Computed values

compound & space group & functional & workfunction [eV] \\
\hline
tetragonal Ca$_2$IrIn$_8$(113) slab & P4/mmm, tetragonal & r²SCAN & 3.87 \\
orthorhombic Rh$_2$InSi(101) slab & Pnma, orthorhombic & r²SCAN & 4.39 \\
monoclinic LiAuSe$_2$(100) slab & C2/m, monoclinic & r2SCAN+rVV10 & 5.58 \\
orthorhombic Co$_3$Ga$_2$Ge$_2$(011) slab & Immm, orthorhombic & r²SCAN & 4.67 \\
orthorhombic SrLaAu$_3$(010) slab & Cmcm, orthorhombic & r²SCAN & 2.56 \\
monoclinic Zr$_5$NbC$_6$(10$\bar{1}$) slab & C2/m, monoclinic & r²SCAN & 3.71 \\
monoclinic MgPt$_2$Si$_2$(10$\bar{1}$) slab & C2/m, monoclinic & r²SCAN & 4.29 \\
tetragonal ZrTaN(001) slab & P4/nmm, tetragonal & r²SCAN & 2.88 \\